DFT results

Within rev-vdW-DF2, the band of the Mo-O stretch of O bonded to Mo (one mode per cell) at the reacting site after the step O-H* + O-MoOCl3* → (O)2MoOCl2* + HCl (earlier: MoOCl4 binds at O-H and loses Cl as HCl) on amorphous SiO2 slab bearing 4.1 OH per square nanometer of surface (in-plane cell area of 1.5 nm²) (remark: not checked against measurements; one small patch, and a learned potential made the glass; the product may have lower forms) is found to have an absolute IR intensity A per cell (E-field perpendicular to the surface) of 29 km/mol.